Task: estimate the HSE06 result for a vanadium atom occupying a B lattice site in cubic BN (charge +1, spin 1/2, about D2d symmetry, nucleus: B with 4 N at 1.56 to 1.57 Å, 3.62 Å from the atom with the most spin, mean of 2 alike) (remark: in a test radical the isotropic part was over 25% off the all-electron value).
Answer: ¹¹B isotropic HFCC 0.03 MHz and A_dip(¹¹B) (A∥ = A_iso + 2A_dip) 0.54 MHz